Computed values

Formula & Symmetry & Method & Softest optical mode frequency at q = 0 (negative if unstable) [cm^-1] \\
\hline
ordered Ga0.5Al0.5As0.5Sb0.5 & R3m & SevenNet-l3i5 (machine-learned potential) & 59.71 \\